crystal	symmetry	case	functional	remark	result
triclinic AsTeS₂	No. 1	-	r2SCAN+rVV10	doubtful: it includes the strain energy of another functional's geometry	E_f -0.1 eV per atom
monoclinic In₂AlGaMg₂O₈	No. 8	-	LAK	-	conduction-band effective mass 0.29 m_e
HfRhP	P31m	neutral P vacancy (next to 3 Hf and 6 Rh), 27-atom cell, from the pure elements	r2SCAN	-	energy of formation 1.7 eV
orthorhombic AuPt₃	No. 65	Au-site Ga, 1 in every 8 substituted	r2SCAN	-	energy of substitution -2.0 eV